Formula; Theory; Remark; Dissociation energy (T = 0 K) [eV]
gas-phase dissociation GaMe(OMe)⁻ → GaMe + OCH3⁻; ωB97M-V//ωB97X-D3(BJ); not checked against measurements; 2.20
gas-phase dissociation SiF3(NHMe)⁻ → SiF2(NHMe)⁻ + F; ωB97M-V//ωB97X-D3(BJ); "not checked against measurements; the ion is at best metastable; a dipole-bound anion wouldn't show in this basis"; 4.36